formula & symmetry & case & functional & ionization potential (IP) [eV] & expt. \\
\hline
Sr2GaTaO6 & I4/m & (110) surface, ending in O over GaTaO2, from the bulk band edges & DFT-r2SCAN & 6.53 & - \\
Be2Sn2As3P & C2 & (001) surface, ending in half a plane of As over Sn, from the bulk band edges & DFT-r2SCAN & 4.79 & - \\
BaUTiO$_{6}$ & P2$_{1}$/c, no. 14 & (011) surface, top layer Ba, then O, O and TiO, from the bulk band edges & DFT-r2SCAN & 5.56 & - \\
10H-ZnS & P6$_{3}$mc, no. 186 & (10-10) surface, top layer Zn$_{3}$S$_{3}$, then Zn$_{4}$S$_{4}$, from the bulk band edges & DFT-HSE06 & 6.96 & ZnS (phase not stated): ionisation energy 7.5 eV (photothreshold) \\
Sr$_{2}$GeO$_{4}$ & Fddd, no. 70 & (001) surface, top layer 2 O, then Sr$_{2}$Ge, from the bulk band edges & DFT-r2SCAN & 6.46 & - \\
Pd$_{2}$OCl$_{2}$ & I4$_{1}$/amd, no. 141 & (101) surface, top layer Cl, then O, from the bulk band edges & DFT-HSE06 & 6.98 & - \\
cubic Tl2PtCl6 & Fm-3m, no. 225 & (110)-oriented surface, 2 Cl termination above Tl2PtCl2, from the bulk band edges & DFT-HSE06 & 7.81 & - \\
Cu2B2SeS3 & C2 & (11-1) surface, ending in S over B, from the bulk band edges & DFT-r2SCAN & 5.18 & - \\
La$_{2}$HfO$_{5}$ & Pnma, no. 62 & (210) surface, top layer 3 O, then 2 O, from the bulk band edges & DFT-r2SCAN & 6.14 & - \\
C2H10CdCl4N2 & P21/c & (001) surface, ending in HCl over H, from the bulk band edges & DFT-HSE06 & 7.64 & - \\
Ba$_{2}$HgS$_{3}$ & Pnma, no. 62 & (001) surface, top layer Hg, then S, from the bulk band edges & DFT-HSE06 & 6.06 & - \\
monoclinic As$_{2}$Se$_{3}$ & P2$_{1}$/c, no. 14 & (021) surface, top layer 2 Se, then As, from the bulk band edges & r2SCAN+rVV10 & 5.91 & - \\
Ba$_{4}$TiRu$_{3}$O$_{12}$ & R-3m, no. 166 & (01-12) surface, top layer BaO$_{2}$, then O, from the bulk band edges & DFT-HSE06 & 5.05 & - \\
Mg3Sn2O7 & Cmc21 & (110) surface, ending in O over Sn, from the bulk band edges & DFT-r2SCAN & 7.39 & - \\
NiS$_{6}$F$_{2}$ & C2/m, no. 12 & (111) surface, top layer S, then S, S (out of SF), S (out of SF) and S, from the bulk band edges & r2SCAN+rVV10 & 5.25 & - \\
BiCuSF2 & Cmcm & (001) surface, ending in half a plane of Cu over F, from the bulk band edges & DFT-HSE06 & 7.31 & - \\